magnesium zinc oxide (Mg₅ZnO₆) (P31m), (101̄0) biaxial strain, ε = +1% by rigid-ion Morse (force field) => strain energy Es 0.911 meV atom⁻¹, half-trace of the in-plane stress tensor (compression negative) 1.257 GPa
hafnium zirconium titanium oxide (Hf₂ZrTiO₈) (Cmm2), uniaxial ε_[100] = -3%, ε⊥ = 0 by PET-MAD-S 1.6 (machine-learned potential) => strain energy Es 16.54 meV atom⁻¹, uniaxial stress (+ tensile, − compressive) -15.20 GPa
Zr-Cu-Pb compound Zr₅CuPb₃ (P6₃/mcm), ε_biax = +1% in the (101̄0) plane, all other strains zero by EAM (force field) => strain energy Es 2.616 meV atom⁻¹, half-trace of the in-plane stress tensor (compression negative) 1.512 GPa
Al₃NP₂ (P3m1), (0001) biaxial strain, ε = +3% by SevenNet-l3i5+D3(BJ) (machine-learned potential) => strain energy Es 15.14 meV atom⁻¹, half-trace of the in-plane stress tensor (compression negative) 4.965 GPa
NiAs-type PtSb (P6₃/mmc), ε_biax = +2% in the (112̄0) plane, all other strains zero by PET-OMAD-S (machine-learned potential) => strain energy Es 14.64 meV atom⁻¹, half-trace of the in-plane stress tensor (compression negative) 5.429 GPa
2H-gallium(II) sulfide, (0001) biaxial strain, ε = +3% by PBE+D3 => strain energy Es 14.44 meV atom⁻¹, half-trace of the in-plane stress tensor (compression negative) 3.454 GPa
Cd₄SSe₂Te (Cm), -3% axial strain in the [010] direction by Stillinger-Weber (force field) => strain energy Es 5.841 meV atom⁻¹, uniaxial stress (+ tensile, − compressive) -2.230 GPa
Co-Cu-Pt compound Co₃Cu₄Pt (P3m1), (0001) biaxial strain, ε = +1.6% by MACE-MPA-0 (machine-learned potential) => strain energy Es 6.569 meV atom⁻¹, half-trace of the in-plane stress tensor (compression negative) 5.134 GPa
ordered ZnS₀.₅Se₀.₅ (P3m1), +4.5% axial strain in the [112̄0] direction by DFT (PBE) => strain energy Es 9.730 meV atom⁻¹, uniaxial stress (+ tensile, − compressive) 3.267 GPa
HgZn₃S₂Te₂ (P3m1), (0001) biaxial strain, ε = -1.5% by Stillinger-Weber (force field) => strain energy Es 5.960 meV atom⁻¹, half-trace of the in-plane stress tensor (compression negative) -2.571 GPa
Ga-Hg compound GaHg (P2₁3), -2% axial strain in the [001] direction by DFT (PBE) (remark: doubtful) => strain energy Es -1.037 meV atom⁻¹
LaBrCl₂ (Pm), uniaxial ε_[100] = +3%, ε⊥ = 0 by DFT (PBE) => strain energy Es 3.116 meV atom⁻¹, uniaxial stress (+ tensile, − compressive) 1.100 GPa
ordered AgCl₀.₈Br₀.₂ (C2/m), (001) biaxial strain, ε = +1.5% by DFT (PBEsol) => strain energy Es 1.104 meV atom⁻¹, half-trace of the in-plane stress tensor (compression negative) 0.597 GPa
ordered PtGe₀.₃₇₅Si₀.₆₂₅ (Pm), ε_biax = +1% in the (001) plane, all other strains zero by SevenNet-l3i5 (machine-learned potential) => strain energy Es 2.949 meV atom⁻¹, half-trace of the in-plane stress tensor (compression negative) 2.866 GPa
goethite (HFeO₂), (010) biaxial strain, ε = +1% by SevenNet-0 (machine-learned potential) => strain energy Es 1.220 meV atom⁻¹, half-trace of the in-plane stress tensor (compression negative) 2.149 GPa
zinc metasilicate (ZnSiO₃) (R32), +3.6% axial strain in the [0001] direction by DFT (PBE) => strain energy Es 12.93 meV atom⁻¹, uniaxial stress (+ tensile, − compressive) 12.84 GPa